Task: estimate the PBEsol on HSE06 geometries result for a substitutional Mg dopant (Mg_Si) in diamond cubic Si (Fd-3m) (charge 0, spin 1, about C3v symmetry, nucleus: Si with 4 Si at 2.32 to 2.36 Å, 2.32 Å from the atom with the most spin, mean of 3 alike).
Answer: atomic spin population (Voronoi partitioning) 0.016 electrons

Task: estimate the DD-PBE0 on HSE06 geometries result for interstitial C in zinc-blende GaAs (F-43m) (charge +1, spin 1/2, about C2v symmetry, nucleus: Ga with 1 C at 1.90 Å and 2 As at 2.36 Å, 1.9 Å from the atom with the most spin).
Answer: atomic spin population (Voronoi partitioning) -0.001 electrons